Computed values

compound, space group, system, theory, volume [Å³ per atom]
Ti-Mo-Al compound TiMoAl₄, Amm2, -, PET-MAD-S 1.6 (machine-learned potential), 15
Cs₄NbPtF₁₂ (cesium niobium platinum fluoride), P-3m1, -, SevenNet-l3i5 (machine-learned potential), 22
Hf-Zr-Ti-W compound HfZrTi₂W₈, P3m1, +1.2% (0001) biaxial strain, GGA-PBE, 18
Ru-Rh compound Ru₅Rh, P-3m1, -, SevenNet-l3i5 (machine-learned potential), 14